Computed values

compound & system & method & remark & thermochemical threshold E$_{th}$(0 K) [eV] \\
\hline
the gas-phase ion-pair formation e⁻ + ZnCl2(NHMe2) → ZnCl(NHMe2)⁺ + Cl⁻ + e⁻ & - & r2SCAN-D4//ωB97X-D3(BJ) & not checked against measurements & 6.99 \\
gas-phase dissociative electron attachment e⁻ + SeH(OtBu) → SeH + OtBu⁻ & - & CCSD(T)//ωB97X-D3(BJ) & not checked against measurements & 0.38 \\
gas-phase dissociative ionization e⁻ + Mo(NtBu)2(NMe2) → Mo(NtBu)2 + NMe2⁺ + 2 e⁻ & - & ωB97M-V//ωB97X-D3(BJ) & not checked against measurements; a ground state's spin is unsure; the ion is taken intact, though it has a lower isomer & 12.44 \\
gas-phase dissociative electron attachment e⁻ + Mo(iPrCp)H2 → Mo(iPrCp)H⁻ + H & - & r2SCAN-D4//ωB97X-D3(BJ) & not checked against measurements; a ground state's spin is unsure & 1.85 \\
gas-phase dissociative ionization e⁻ + IrCp(CO)(N2) → IrCp(CO)⁺ + N2 + 2 e⁻ & - & ωB97M-V//ωB97X-D3(BJ) & not checked against measurements & 8.15 \\
reaction ZrFCl$_3$(g) + e⁻ → ZrCl$_3$(g) + F⁻(g) & - & PBE0-D3(BJ)//ωB97X-D3(BJ) & not checked against measurements & 3.15 \\
gas-phase dissociative electron attachment e⁻ + V(NMe2) → V⁻ + NMe2 & - & r2SCAN-D4//ωB97X-D3(BJ) & not checked against measurements & 2.58 \\
electron-induced heterolytic cleavage of gas-phase RhS into the Rh cation and the S anion & - & B2GP-PLYP-D3(BJ)//ωB97X-D3(BJ) & not checked against measurements; an atom's spin-orbit lowering may be too small & 9.12 \\
gas-phase dissociative ionization e⁻ + Mg(iPr)Cl → MgCl + iPr⁺ + 2 e⁻ & - & PBE0-D3(BJ)//ωB97X-D3(BJ) & not checked against measurements & 9.36 \\
gas-phase dissociative electron attachment e⁻ + SMe → CH3⁻ + S & parent molecule: methanethiyl radical & CCSD(T)//ωB97X-D3(BJ) & not checked against measurements & 2.97 \\
dissociative electron ionisation of an isolated NiF$_3$ molecule giving neutral NiF$_2$, F⁺ and 2 outgoing electrons & - & B2GP-PLYP-D3(BJ)//ωB97X-D3(BJ) & not checked against measurements; an electronic state is unsure & 18.96 \\
the gas-phase dissociative ionization e⁻ + CFClI2 → CClI2 + F⁺ + 2 e⁻ & - & ωB97M-V//ωB97X-D3(BJ) & - & 21.80 \\
gas-phase electron-impact dissociative ionization HfCl$_3$(O$_2$CH) + e⁻ → O$_2$CH⁺ (rearranged) + HfCl$_3$ + 2e⁻ & - & PBE0-D3(BJ)//ωB97X-D3(BJ) & not checked against measurements & 13.06 \\
gas-phase ion-pair formation e⁻ + Htfac → CF3C(OH)CHC(O)CH2⁺ (rearranged) + H⁻ + e⁻ & parent molecule: trifluoroacetylacetone (enol) & ωB97M-V//ωB97X-D3(BJ) & not checked against measurements & 11.47 \\
polar dissociation of an isolated TiCl(OH)$_2$ molecule to TiCl(OH)⁺ and OH⁻ by electron impact & - & r2SCAN-D4//ωB97X-D3(BJ) & not checked against measurements & 10.82 \\
the gas-phase dissociative electron attachment e⁻ + WPhCl5 → WCl5 + Ph⁻ & - & B2GP-PLYP-D3(BJ)//ωB97X-D3(BJ) & not checked against measurements & 0.76 \\
the gas-phase dissociative ionization e⁻ + WOBr → WO + Br⁺ + 2 e⁻ & - & ωB97M-V//ωB97X-D3(BJ) & not checked against measurements; a ground state's spin is unsure & 15.41 \\
dipolar dissociation (DD) channel e⁻ + AsO(OH) → O⁻ + [As(OH)]⁺ + e⁻ (gas phase) & - & ωB97M-V//ωB97X-D3(BJ) & not checked against measurements & 12.42 \\
the gas-phase dissociative ionization e⁻ + TiCl(OH) → TiCl + OH⁺ + 2 e⁻ & - & B2GP-PLYP-D3(BJ)//ωB97X-D3(BJ) & not checked against measurements & 18.27 \\
the gas-phase ion-pair formation e⁻ + Al(OiPr)2 → Al(OiPr)⁺ + OiPr⁻ + e⁻ & - & PBE0-D3(BJ)//ωB97X-D3(BJ) & not checked against measurements & 9.58 \\
gas-phase dissociative electron attachment e⁻ + AsH(OMe) → AsH⁻ + OCH3 & - & ωB97M-V//ωB97X-D3(BJ) & not checked against measurements & 1.71 \\
the gas-phase ion-pair formation e⁻ + Ru(CO)3(py) → Ru(CO)3⁻ + pyridine⁺ + e⁻ & py: pyridine & r2SCAN-D4//ωB97X-D3(BJ) & not checked against measurements & 8.53 \\
electron-impact cracking of GaHBr gas to GaBr⁺ + H + 2e⁻ & - & CCSD(T)//ωB97X-D3(BJ) & not checked against measurements & 10.59 \\
reaction BOF$_2$(g) + e⁻ → BOF(g) + F⁻(g) & - & CCSD(T)//ωB97X-D3(BJ) & not checked against measurements & -0.25 \\